Calculated properties

crystal  system  functional  remark  mean length of the stretching bonds [Å]  Cartesian force constant between the bond's two atoms (along the bond) [eV/Å²]
low-cristobalite SiO2(101) (single-silanol coverage: 4.9 nm⁻²)  band of the Si-O stretch of OH bonded to Hf and Si (mixed with the bend of OH bonded to Si; motion of the slab's own bonds; 2 modes per cell) at the reacting site after the step O-HfCl3* + H2 → O-HfHCl2* + HCl (earlier: HfCl4 binds at O-H and loses Cl as HCl), 1.6 nm² cell  r2SCAN+rVV10  the product may have lower forms  1.675  18.5